{"compound": "MoWZn2N4", "space_group": "P-6m2", "system": "(11-20) slab, 5.8 Å thick film", "method": "r²SCAN+SOC", "work function [eV]": 4.01}